Simulation summary

* Tl₃Pu₂ZrS₆ (C2/m): r²SCAN+rVV10 computed whole band gap of the insulating spin 1.95 eV
* Ta₈Zn (I4/mmm): r²SCAN formation energy 0.01 eV per atom
* Mg₂Ni (I4/mcm): r²SCAN states at the Fermi level 0.32 per eV per atom
* BaAg₂S₂ (I4/mmm): r²SCAN bulk over shear modulus 2.57, longitudinal sound speed 3.87 km/s, transverse sound speed 1.96 km/s, mean sound speed 2.20 km/s, Debye temperature 231 K, minimum lattice thermal conductivity 0.54 W/(m K)
* Pt₃Ga₂ (P6₃/mmc): r²SCAN states at Fermi level with spin-orbit coupling 0.15 per eV per atom
* LiAg₂IrF₈ (P2/m): r²SCAN+rVV10 electrons per atom (filled shells, Ag 4d) 9.6, band centre from the valence band top (filled shells, Ag 4d) -1.77 eV, electrons per atom (filled shells, Ir 5d) 6.4, band centre from the valence band top (filled shells, Ir 5d) -3.60 eV, electrons per atom (filled shells, F 2p) 5.6, band centre from the valence band top (filled shells, F 2p) -4.52 eV
* Ba₂Pt₃SbO₁₂ (R3̄m): r²SCAN mean Bader charge (Ba) 1.71 e, mean Bader charge (Pt) 1.86 e, mean Bader charge (Sb) 3.05 e, mean Bader charge (O) -1.00 e
* ZnIn₂Ga₂ (P4/mbm): r²SCAN interband ε2 (0.5 eV) 183, interband ε2 (0.75 eV) 127, interband ε2 (1 eV) 97, interband ε2 (1.25 eV) 54, interband ε2 (1.5 eV) 37, interband ε2 (2 eV) 20